Computed values

When the Sc-Al-Cu compound Sc4Al3Cu [Im-3m] is calculated with DFT (r2SCAN) (remark: doubtful: the cell and its end members may not have kept one structure), the energy of mixing from ScCu and ScAl in the Pm-3m structure is 15.04 meV/atom.